cubic AlInGa6Sb8 (F-43m, #216), +3% biaxial strain in the (110) plane; r²SCAN; strain energy: 17.57 meV atom⁻¹; ⟨σ∥⟩ (tension positive): 3.039 GPa
trigonal WMoS2Se2 (P-3m1, #164), -1% uniaxial strain along [1-100]; PET-MAD-S 1.6+D3(BJ) (machine-learned potential); strain energy: 1.109 meV atom⁻¹; uniaxial stress σ (positive in tension): -1.920 GPa
tetragonal barium titanate (P4mm, #99), -0.5% biaxial strain in the (100) plane; r2SCAN+SOC; strain energy: 0.475 meV atom⁻¹; ⟨σ∥⟩ (tension positive): -1.182 GPa
monoclinic PdNi7Si8 (Cm, #8), -1% biaxial strain in the (001) plane; GFN1-xTB (tight binding) (remark: doubtful: it relaxed to a cell whose proportions differ from the given one's by over 8%); strain energy: 1.204 meV atom⁻¹; ⟨σ∥⟩ (tension positive): -1.341 GPa